Simulation summary

tetragonal AgGaS₂ / revTPSS / ΔEf: -0.43 eV/atom; vs expt.: formation enthalpy = -302.8 kJ/mol (298 K, EMF)
ilmenite FeTiO3 (R-3) / r2SCAN meta-GGA / ΔEf: -2.53 eV/atom; vs expt.: formation enthalpy = -1231.2 kJ/mol (ilmenite, 298.15 K)
thenardite-type Cd₂SiO₄ / PBE0 / ΔEf: -1.93 eV/atom
BaFeF4 (Cmc21) / HSEsol / ΔEf: -3.32 eV/atom